DFT results

Crystal	Symmetry	Case	Method	Remark	Result
gaseous Ru(CO)4⁺	-	doublet, cation of: tetracarbonylruthenium	ωB97X-D3(BJ)	-	Hirshfeld charge on the Ru atom 0.41 e; Hirshfeld charge on each carbonyl ligand 0.15 e; Hirshfeld spin population on the Ru atom 0.97; Hirshfeld spin population on each carbonyl ligand 0.01
dissociation of gaseous RuBr(CO)$_{2}$⁺ into Ru(CO)$_{2}$ and Br⁺	-	-	ωB97M-V//ωB97X-D3(BJ)	not checked against measurements	dissociation energy at 0 K 6.56 eV
a-In–Ga–Zn–O with cation ratio In:Ga:Zn = 1:2:1	-	O atom (bonded to 1 In and 2 Ga at 1.86 to 2.20 Å), quenched sample no. 2, free of defects	r2SCAN with semicore states	such values missed their lab check; a learned potential made the glass	quadrupole coupling C_Q of ¹⁷O 5.88 MHz
NbN	P-6m2, hexagonal	ruthenium diffusion via vacancies, on the Nb sublattice, in a pair with one Nb vacancy	r²SCAN	this method missed its lab check	activation energy of diffusion at a fixed vacancy concentration 2.03 eV
a 6-atom Al cluster on bare InP(110)	-	unreacted with the surface	rev-vdW-DF2	the same calculation in r2SCAN+rVV10 missed its lab check; may include a change of the surface itself; rests on an intact structure that is metastable against reacting with the surface; the flat form isn't level	energy of the heaped or upright form less the flat-lying form 0.18 eV
isolated neutral Ni–Tl atom pair	-	lowest state found, referenced to the free atoms	scalar-relativistic r2SCAN	not checked against measurements	interaction energy (0.8 Å apart) 478.9 eV; interaction energy (0.9 Å apart) 294.0 eV
ZrO$_{2}$ glass	-	reaction Zr-O + H2 → Zr-H + H-O of one molecule with one Zr-O bond, for one representative 2.13 Å Zr–O bond, attacked Zr coordinated by 6 O, leaving O by 3 Zr, at 110° and 143° to the breaking bond	rev-vdW-DF2 on r2SCAN+rVV10 geometries	the same calculation in r2SCAN+rVV10 missed its lab check on reaction energies; a learned potential made the glass; other bonds change too; the search is unsure in glasses with a metal; the attacked bond doesn't fully break	reaction energy (from the free gas and the empty glass, negative if favourable) 1.60 eV
isolated neutral Ti–Br atom pair	-	lowest electronic state found, head-on collision, vs. center-of-mass energy	scalar-relativistic MP2	not checked against measurements	distance of closest approach (at 1000 eV) 0.546 Å